Compound	Space group	Method	Net magnetic moment [μB/atom]
FeIrPt₆	I4/mmm	hybrid DFT (HSE06)	0.68